{"formula": "Si(001)–Si2N2O interface", "case": "N atom (bonded to 3 Si at 1.69 to 1.83 Å; 3.5 Å from the defect's centre; 0.3 Å into the Si from the interface) at an N vacancy (charge +1; 3.2 Å into the amorphous Si2N2O from the interface) in a stack", "xc": "HSE06", "remark": "one small model of the interface", "intrinsic-atomic-orbital (IAO) charge of N (ground state) [e]": -1.04}